Simulation summary

Formula  Symmetry  System  Theory  Remark  Energy relative to the Pmm2 ordering [meV/atom]
Zn3HgSe4  Fmm2  Aem2 order  Stillinger-Weber (force field)  -  -1.247
Ga2Al2AsSb3  Fmm2  Amm2 order  rSCAN  doubtful: it includes the strain energy of another functional's geometry  -3.017